Relaxed structures from a DFT study of Ta on Hf's site next to interstitial H in HfO2 (Pca21)

They can include metastable forms and reference structures, such as a clean host or a free molecule. Learned potentials proposed many of the starting structures, and made any amorphous part.

A periodic cell (HHf47O96Ta, charge -1, net moment 1 μB), relaxed in DD-r2SCAN (21.2% exact exchange):
145
Lattice="-5.2256 -10.0338 5.043 -5.2256 5.0169 -10.086 5.2256 -5.0169 -10.086" pbc="T T T"
Hf -0.169 -1.156 -17.669
O -1.398 -4.834 -16.38
O -1.382 0.208 -16.374
O -3.303 -2.89 -15.77
O -0.667 -2.14 -15.796
Hf -2.442 -6.199 -15.116
Hf 0.179 -3.843 -15.131
Hf -2.426 -1.172 -15.136
O -3.83 -5.222 -13.86
O -1.216 -4.818 -13.869
O -3.816 -0.202 -13.872
O -1.22 0.196 -13.857
O -4.529 -7.875 -13.308
O -1.912 -7.181 -13.319
O -4.541 -2.878 -13.29
O 0.713 -2.861 -13.315
O -1.917 -2.156 -13.302
Hf -2.773 -8.857 -12.589
Hf -5.399 -6.195 -12.598
Hf -0.159 -6.173 -12.608
Hf -2.785 -3.852 -12.608
Hf 2.439 -3.884 -12.585
Hf -0.171 -1.183 -12.6
Hf -2.796 1.168 -12.611
O -4.001 -10.232 -11.352
O 1.171 -5.16 -11.422
O -1.399 -9.837 -11.337
O -4.013 -5.214 -11.339
O 3.868 -4.931 -11.322
O -1.42 -4.83 -11.344
O -4.044 -0.15 -11.35
O -1.416 0.195 -11.346
O -3.315 -7.878 -10.787
O -5.911 -7.168 -10.771
O -0.709 -7.171 -10.791
O -3.319 -2.851 -10.8
O 1.931 -2.865 -10.792
O -5.931 -2.19 -10.766
O -0.691 -2.167 -10.792
O -3.38 2.198 -10.773
Hf -2.446 -11.21 -10.076
Hf -5.061 -8.878 -10.082
Hf 0.154 -8.847 -10.054
Hf -2.447 -6.187 -10.08
Hf -5.06 -3.859 -10.078
Hf 0.191 -3.892 -10.105
Hf -2.448 -1.172 -10.09
Hf -5.097 1.206 -10.075
Ta 3.044 -6.315 -9.944
H -5.644 3.521 -9.554
O 1.414 -5.283 -8.875
O -3.847 -0.203 -8.851
O -3.833 -10.226 -8.825
O -1.232 -9.845 -8.816
O -3.827 -5.215 -8.81
O -6.443 -4.825 -8.817
O -1.212 -4.826 -8.825
O 3.947 -4.693 -8.77
O -6.477 0.23 -8.809
O -1.219 0.193 -8.841
O -1.92 -12.198 -8.256
O -4.53 -7.876 -8.259
O -7.137 -7.17 -8.258
O -1.915 -7.179 -8.273
O -4.532 -2.862 -8.273
O 0.701 -2.879 -8.297
O -1.922 -2.152 -8.28
O 0.658 -7.926 -8.199
O -7.144 -2.157 -8.245
O -4.545 2.099 -8.196
O 3.211 -7.087 -8.04
Hf -0.184 -11.215 -7.559
Hf -2.786 -8.863 -7.554
Hf -5.393 -6.181 -7.553
Hf -0.158 -6.19 -7.571
Hf -8.01 -3.861 -7.556
Hf 2.424 -3.866 -7.584
Hf -2.781 -3.848 -7.562
Hf -5.396 -1.166 -7.567
Hf -0.158 -1.179 -7.589
Hf -2.78 1.177 -7.581
Hf 2.413 -8.889 -7.517
O -4.017 -10.221 -6.303
O 1.21 -10.24 -6.288
O -1.402 -9.853 -6.294
O -9.245 -5.245 -6.324
O -4.011 -5.208 -6.279
O 1.219 -5.213 -6.316
O -6.617 -4.816 -6.292
O -1.4 -4.825 -6.296
O -4.01 -0.184 -6.336
O -1.373 0.213 -6.333
O -5.942 -7.182 -5.754
O 1.921 -2.862 -5.769
O -3.321 -2.84 -5.793
O -0.687 -2.16 -5.811
O -0.699 -12.221 -5.746
O -3.309 -7.862 -5.742
O -0.691 -7.167 -5.735
O -8.54 -2.877 -5.745
O -5.908 -2.153 -5.729
O -3.281 2.142 -5.742
Hf 0.172 -3.846 -5.053
Hf -2.45 -1.146 -5.115
Hf 0.171 -13.911 -5.037
Hf -2.442 -11.217 -5.031
Hf -5.056 -8.859 -5.042
Hf 0.159 -8.86 -5.026
Hf -7.656 -6.172 -5.036
Hf -2.44 -6.167 -5.008
Hf -5.016 -3.832 -4.998
O -3.833 -10.219 -3.795
O -1.217 -9.842 -3.778
O -9.028 -5.181 -3.779
O -6.413 -4.821 -3.771
O -3.822 -0.191 -3.825
O -1.224 0.221 -3.799
O -3.773 -5.165 -3.739
O -1.174 -4.811 -3.748
O -1.917 -2.15 -3.424
O 0.755 -2.825 -3.321
O -1.94 -12.155 -3.196
O -4.526 -7.859 -3.235
O -7.137 -7.16 -3.225
O -1.907 -7.189 -3.231
O -4.486 -2.844 -3.176
Hf -0.186 -1.172 -2.61
Hf -2.779 -8.874 -2.526
Hf -5.357 -6.151 -2.501
Hf -0.174 -6.2 -2.497
Hf -2.665 -3.726 -2.408
O -4.008 -10.228 -1.279
O -1.405 -9.846 -1.255
O -4.017 -5.15 -1.229
O -1.439 -4.95 -1.233
O -0.932 -2.511 -1.212
O -3.322 -7.87 -0.731
O -5.906 -7.153 -0.697
O -3.322 -2.792 -0.582
Hf -2.446 -11.221 -0.002
Hf -5.056 -8.858 -0.017
Hf -2.475 -6.205 0.027
O -3.824 -10.209 1.231
O -3.852 -5.228 1.284
O -4.522 -7.878 1.809

A periodic cell (HHf47O96Ta, charge +2), relaxed in r2SCAN:
145
Lattice="-5.2462 -10.0603 5.0588 -5.2462 5.0301 -10.1176 5.2462 -5.0301 -10.1176" pbc="T T T"
Hf -0.159 -1.176 -17.704
O -1.396 0.192 -16.463
O -1.409 -4.837 -16.438
O -0.692 -2.163 -15.896
Hf -2.449 -6.195 -15.16
Hf 0.167 -3.858 -15.18
Hf -2.448 -1.167 -15.179
O -3.836 -5.227 -13.894
O -1.214 -4.843 -13.914
O -3.845 -0.196 -13.915
O -1.22 0.201 -13.922
O -4.573 -7.918 -13.429
O -1.926 -7.196 -13.351
O 0.707 -2.857 -13.359
O -1.919 -2.164 -13.36
O -4.544 -2.862 -13.344
Hf -2.789 1.167 -12.656
Hf -2.77 -8.896 -12.645
Hf -5.414 -6.196 -12.637
Hf -0.167 -6.199 -12.645
Hf -2.785 -3.853 -12.635
Hf 2.421 -3.841 -12.645
Hf -0.175 -1.163 -12.645
O -4.012 -10.263 -11.395
O -1.399 -9.875 -11.373
O -4.027 -5.223 -11.374
O 1.239 -5.222 -11.388
O -1.397 -4.834 -11.381
O 3.892 -4.76 -11.363
O -4.027 -0.185 -11.384
O -1.408 0.2 -11.384
O -3.332 -7.887 -10.859
O -5.945 -7.201 -10.831
O -0.698 -7.19 -10.828
O -3.325 -2.864 -10.821
O 1.93 -2.86 -10.823
O -5.956 -2.157 -10.814
O -0.697 -2.162 -10.821
O -3.341 2.189 -10.849
Hf -2.452 -11.243 -10.11
Hf -5.07 -8.899 -10.13
Hf 0.176 -8.869 -10.129
Hf -2.456 -6.199 -10.116
Hf 2.804 -6.189 -10.128
Hf -5.07 -3.854 -10.114
Hf 0.167 -3.862 -10.115
Hf -2.456 -1.17 -10.12
Hf -5.081 1.169 -10.122
O -3.842 -10.259 -8.855
O -1.244 -9.813 -8.851
O 1.432 -5.218 -8.855
O -1.21 -4.836 -8.853
O 4.096 -4.798 -8.894
O -3.857 -0.193 -8.859
O -6.487 0.192 -8.853
O -1.227 0.191 -8.851
O -3.838 -5.225 -8.846
O -6.448 -4.837 -8.834
O -4.545 -7.9 -8.308
O 0.701 -7.909 -8.292
O -7.169 -7.186 -8.289
O -1.931 -7.186 -8.29
O 3.325 -7.17 -8.303
O -4.567 -2.866 -8.287
O 0.698 -2.872 -8.299
O -7.24 -2.169 -8.279
O -1.936 -2.166 -8.294
O -4.54 2.171 -8.309
O -1.888 -12.203 -8.246
Hf -0.204 -11.071 -7.574
Hf -2.817 -8.871 -7.582
Hf 2.459 -8.872 -7.585
Hf -5.4 -6.217 -7.58
Hf -0.17 -6.204 -7.588
Hf -7.956 -3.9 -7.561
Hf -2.798 -3.862 -7.584
Hf 2.451 -3.848 -7.576
Hf -5.43 -1.173 -7.586
Hf -0.183 -1.198 -7.603
Hf -2.806 1.162 -7.593
O -4.031 -10.252 -6.319
O 1.217 -10.252 -6.298
O -1.404 -9.896 -6.307
O -4.034 -5.219 -6.313
O 1.219 -5.228 -6.327
O -9.334 -5.149 -6.301
O -6.663 -4.865 -6.303
O -1.406 -4.836 -6.324
O -4.035 -0.202 -6.33
O -1.4 0.192 -6.327
O -3.324 -7.896 -5.759
O 1.933 -7.896 -5.766
O -5.938 -7.201 -5.753
O -0.7 -7.199 -5.767
O -3.324 -2.862 -5.754
O 1.927 -2.872 -5.766
O -5.975 -2.189 -5.784
O -0.699 -2.157 -5.762
O -3.313 2.155 -5.762
O -0.643 -12.303 -5.716
O -8.592 -2.908 -5.701
Hf -2.453 -6.199 -5.056
Hf 0.168 -3.866 -5.068
Hf -2.46 -1.179 -5.056
Ta 0.191 -13.906 -5.048
Hf -2.477 -11.239 -5.028
Hf -5.078 -8.897 -5.049
Hf 0.184 -8.862 -5.022
Hf -7.683 -6.237 -5.027
Hf -5.07 -3.858 -5.041
O -3.837 -10.258 -3.798
O -1.213 -9.868 -3.784
O -9.09 -5.196 -3.823
O -3.838 -5.23 -3.783
O -6.454 -4.84 -3.779
O -1.221 -4.823 -3.791
O -3.836 -0.188 -3.799
O -1.182 0.239 -3.778
O 0.706 -2.859 -3.256
O -1.93 -12.215 -3.224
O -4.551 -7.916 -3.205
O -7.171 -7.194 -3.227
O -1.922 -7.191 -3.231
O -4.542 -2.863 -3.234
O -1.927 -2.133 -3.222
Hf -2.777 -8.888 -2.528
Hf -5.402 -6.205 -2.516
Hf -0.169 -6.19 -2.526
Hf -2.788 -3.855 -2.529
Hf -0.168 -1.203 -2.531
O -4.016 -10.287 -1.287
O -1.4 -9.867 -1.253
O -4.014 -5.219 -1.257
O -1.398 -4.823 -1.264
O -3.335 -7.911 -0.675
O -5.934 -7.2 -0.685
O -3.315 -2.858 -0.699
O -0.698 -2.148 -0.719
Hf -5.083 -8.947 -0.111
Hf -2.444 -11.244 0.008
Hf -2.454 -6.197 -0.01
O -3.827 -10.213 1.273
O -3.88 -5.259 1.282
O -4.626 -7.924 1.918
H -5.355 -8.479 2.245

A periodic cell (HHf47O96Ta), relaxed in r2SCAN:
145
Lattice="-5.2462 -10.0603 5.0588 -5.2462 5.0301 -10.1176 5.2462 -5.0301 -10.1176" pbc="T T T"
Hf -0.155 -1.145 -17.726
O -1.399 0.2 -16.467
O -1.399 -4.824 -16.422
O -0.694 -2.152 -15.892
Hf 0.172 -3.845 -15.176
Hf -2.448 -1.162 -15.179
Hf -2.433 -6.182 -15.146
O -3.828 -5.209 -13.903
O -1.21 -4.835 -13.905
O -3.838 -0.194 -13.904
O -1.213 0.195 -13.923
O -4.557 -7.885 -13.449
O 0.717 -2.86 -13.352
O -1.917 -2.165 -13.361
O -1.921 -7.179 -13.33
O -4.553 -2.863 -13.347
Hf -2.801 -8.878 -12.668
Hf -5.409 -6.217 -12.655
Hf -0.159 -6.202 -12.64
Hf 2.456 -3.858 -12.647
Hf -2.796 -3.846 -12.634
Hf -0.168 -1.169 -12.65
Hf -2.798 1.171 -12.636
O -4.022 -10.25 -11.392
O -1.417 -9.847 -11.381
O -4.034 -5.223 -11.381
O 1.222 -5.219 -11.378
O 3.835 -4.866 -11.351
O -1.405 -4.827 -11.378
O -4.042 -0.213 -11.378
O -1.402 0.18 -11.393
O -3.342 -7.876 -10.862
O -5.954 -7.193 -10.825
O -0.698 -7.176 -10.816
O -3.327 -2.866 -10.817
O 1.939 -2.869 -10.821
O -5.964 -2.172 -10.796
O -0.694 -2.165 -10.827
O -3.292 2.092 -10.782
Hf -2.445 -11.227 -10.126
Hf -5.072 -8.881 -10.117
Hf 0.172 -8.869 -10.115
Hf -2.457 -6.196 -10.123
Hf 2.786 -6.213 -10.106
Hf -5.092 -3.865 -10.112
Hf 0.171 -3.856 -10.114
Hf -2.457 -1.171 -10.115
Hf -5.086 1.153 -10.109
O -3.826 -10.25 -8.858
O -3.846 -5.228 -8.85
O -6.487 -4.835 -8.857
O 4.081 -4.791 -8.919
O -1.22 0.196 -8.857
O -1.197 -9.872 -8.849
O 1.421 -5.208 -8.847
O -1.219 -4.832 -8.85
O -3.842 -0.206 -8.841
O -6.458 0.184 -8.827
O -1.883 -12.23 -8.273
O -4.546 -7.894 -8.301
O 0.711 -7.862 -8.29
O -7.18 -7.194 -8.293
O -1.924 -7.199 -8.307
O 3.329 -7.161 -8.29
O -4.549 -2.875 -8.286
O 0.692 -2.866 -8.292
O -1.926 -2.165 -8.295
O -4.55 2.173 -8.295
O -7.163 -2.183 -8.234
Hf -0.152 -11.211 -7.607
Hf -2.791 -8.884 -7.581
Hf 2.475 -8.863 -7.573
Hf -5.428 -6.186 -7.596
Hf -0.171 -6.191 -7.584
Hf -2.798 -3.858 -7.585
Hf 2.455 -3.839 -7.583
Hf -5.413 -1.181 -7.573
Hf -0.177 -1.175 -7.586
Hf -2.799 1.17 -7.588
Hf -8.129 -3.845 -7.531
O -4.023 -10.26 -6.329
O 1.233 -10.288 -6.311
O -1.395 -9.889 -6.321
O -4.028 -5.229 -6.319
O 1.22 -5.224 -6.317
O -6.652 -4.827 -6.331
O -1.406 -4.831 -6.312
O -4.029 -0.187 -6.314
O -1.411 0.19 -6.329
O -9.216 -5.42 -6.223
O -3.314 -7.904 -5.77
O 1.928 -7.9 -5.752
O -5.936 -7.203 -5.784
O -0.698 -7.201 -5.778
O -3.324 -2.859 -5.768
O 1.925 -2.869 -5.756
O -0.697 -2.162 -5.759
O -3.321 2.168 -5.759
O -0.67 -12.252 -5.675
O -8.528 -2.936 -5.657
O -5.942 -2.152 -5.735
Ta 0.212 -13.953 -5.171
Hf -5.075 -8.897 -5.067
Hf 0.176 -8.888 -5.053
Hf -2.451 -6.204 -5.057
Hf -5.077 -3.861 -5.058
Hf -2.451 -1.17 -5.054
Hf -2.451 -11.24 -5.046
Hf -7.67 -6.243 -5.047
Hf 0.173 -3.859 -5.047
O -3.846 -10.266 -3.803
O -1.202 -9.876 -3.798
O -9.1 -5.188 -3.817
O -3.831 -5.223 -3.786
O -6.46 -4.84 -3.793
O -1.214 -4.834 -3.776
O -3.835 -0.192 -3.788
O -1.209 0.228 -3.787
O -4.553 -7.897 -3.266
O -1.914 -7.21 -3.265
O -1.947 -12.199 -3.203
O -7.179 -7.19 -3.22
O -4.547 -2.869 -3.231
O 0.701 -2.856 -3.228
O -1.922 -2.157 -3.234
Hf -2.785 -8.898 -2.558
Hf -5.41 -6.202 -2.528
Hf -0.189 -6.21 -2.506
Hf -2.788 -3.865 -2.513
Hf -0.178 -1.167 -2.524
O -4.025 -10.267 -1.261
O -1.408 -9.869 -1.271
O -4.052 -5.225 -1.244
O -1.444 -4.873 -1.236
O -3.316 -7.894 -0.815
O -5.972 -7.198 -0.75
O -3.333 -2.856 -0.717
O -0.716 -2.2 -0.715
Hf -2.456 -11.219 0.007
Hf -5.067 -8.87 -0.04
Hf -2.506 -6.253 0.058
O -3.875 -10.214 1.298
O -3.819 -5.134 1.28
O -4.402 -7.656 1.523
H -4.924 -8.723 3.194

A periodic cell (HHf47O96Ta, charge -1, net moment 1 μB), relaxed in r2SCAN:
145
Lattice="-5.2462 -10.0603 5.0588 -5.2462 5.0301 -10.1176 5.2462 -5.0301 -10.1176" pbc="T T T"
Hf -0.163 -1.158 -17.717
O -1.407 -4.845 -16.426
O -1.39 0.212 -16.423
O -3.315 -2.897 -15.817
O -0.667 -2.144 -15.839
Hf -2.451 -6.215 -15.165
Hf 0.182 -3.854 -15.18
Hf -2.435 -1.174 -15.185
O -3.842 -5.238 -13.9
O -1.218 -4.826 -13.91
O -3.827 -0.203 -13.915
O -1.221 0.199 -13.897
O -1.924 -7.2 -13.361
O 0.716 -2.864 -13.36
O -4.55 -7.897 -13.35
O -4.562 -2.883 -13.331
O -1.928 -2.161 -13.343
Hf -0.162 -6.187 -12.652
Hf -2.812 1.172 -12.651
Hf -2.783 -8.88 -12.63
Hf -5.422 -6.213 -12.639
Hf -2.799 -3.861 -12.649
Hf 2.444 -3.895 -12.624
Hf -0.173 -1.186 -12.642
O 1.154 -5.158 -11.467
O -4.019 -10.26 -11.383
O -1.41 -9.861 -11.369
O -4.038 -5.228 -11.371
O 3.871 -4.953 -11.351
O -1.439 -4.842 -11.377
O -4.069 -0.148 -11.383
O -1.428 0.2 -11.38
O -3.327 -7.897 -10.822
O -5.933 -7.187 -10.803
O -0.707 -7.189 -10.824
O -3.333 -2.856 -10.833
O 1.94 -2.87 -10.824
O -5.954 -2.195 -10.799
O -0.694 -2.173 -10.828
O -3.393 2.206 -10.8
Hf -2.456 -11.24 -10.107
Hf -5.081 -8.9 -10.114
Hf 0.153 -8.869 -10.088
Hf -2.459 -6.203 -10.113
Hf -5.081 -3.868 -10.112
Hf 0.188 -3.9 -10.14
Hf -2.461 -1.173 -10.125
Hf -5.123 1.222 -10.096
Ta 3.084 -6.365 -9.969
H -5.647 3.507 -9.574
O -3.844 -10.251 -8.85
O 1.43 -5.302 -8.912
O -1.212 -4.838 -8.851
O -3.858 -0.203 -8.876
O -1.218 0.194 -8.867
O -1.231 -9.868 -8.842
O -3.837 -5.23 -8.836
O -6.464 -4.836 -8.842
O 3.972 -4.716 -8.797
O -6.5 0.228 -8.83
O -1.931 -12.228 -8.278
O -4.548 -7.894 -8.285
O -7.168 -7.189 -8.281
O -1.922 -7.2 -8.299
O -4.551 -2.868 -8.298
O 0.704 -2.888 -8.322
O -7.173 -2.165 -8.27
O -1.931 -2.159 -8.308
O 0.664 -7.944 -8.229
O -4.565 2.102 -8.205
O 3.224 -7.104 -8.052
Hf -0.186 -11.247 -7.585
Hf -2.797 -8.886 -7.579
Hf -5.415 -6.197 -7.579
Hf -0.156 -6.206 -7.601
Hf -8.042 -3.87 -7.582
Hf -2.792 -3.857 -7.588
Hf 2.434 -3.883 -7.617
Hf -5.418 -1.169 -7.593
Hf -0.158 -1.184 -7.617
Hf -2.789 1.178 -7.606
Hf 2.42 -8.918 -7.539
O -4.029 -0.188 -6.354
O -1.381 0.215 -6.351
O 1.21 -10.268 -6.305
O -4.039 -10.249 -6.322
O -1.412 -9.878 -6.311
O -9.289 -5.26 -6.343
O -4.032 -5.224 -6.296
O 1.222 -5.229 -6.338
O -6.647 -4.826 -6.31
O -1.408 -4.836 -6.314
O -0.7 -12.257 -5.766
O -3.32 -7.882 -5.76
O -5.963 -7.201 -5.771
O -0.691 -7.187 -5.755
O -8.572 -2.884 -5.762
O 1.932 -2.87 -5.792
O -3.332 -2.848 -5.811
O -0.688 -2.166 -5.829
O -3.291 2.148 -5.758
O -5.93 -2.16 -5.746
Hf 0.172 -13.949 -5.055
Hf -5.076 -8.882 -5.06
Hf -7.685 -6.189 -5.054
Hf 0.176 -3.855 -5.075
Hf -2.461 -1.148 -5.135
Hf -2.451 -11.247 -5.049
Hf 0.16 -8.881 -5.043
Hf -2.448 -6.185 -5.029
Hf -5.036 -3.842 -5.016
O -3.843 -10.248 -3.806
O -1.217 -9.868 -3.786
O -9.058 -5.198 -3.789
O -6.433 -4.833 -3.78
O -1.174 -4.819 -3.758
O -3.833 -0.193 -3.837
O -1.227 0.229 -3.809
O -3.78 -5.179 -3.749
O -1.929 -2.153 -3.437
O 0.756 -2.828 -3.336
O -1.945 -12.194 -3.211
O -4.546 -7.878 -3.246
O -7.167 -7.181 -3.235
O -1.917 -7.207 -3.242
O -4.507 -2.851 -3.186
Hf -0.187 -1.169 -2.626
Hf -2.79 -8.897 -2.537
Hf -5.379 -6.168 -2.51
Hf -0.176 -6.213 -2.505
Hf -2.678 -3.741 -2.43
O -4.029 -10.257 -1.282
O -1.418 -9.871 -1.257
O -4.041 -5.162 -1.231
O -1.455 -4.959 -1.234
O -0.925 -2.513 -1.227
O -3.335 -7.888 -0.735
O -5.928 -7.171 -0.698
O -3.326 -2.794 -0.587
Hf -2.456 -11.253 -0.004
Hf -5.075 -8.881 -0.022
Hf -2.485 -6.222 0.026
O -3.834 -10.235 1.235
O -3.863 -5.244 1.29
O -4.541 -7.897 1.814
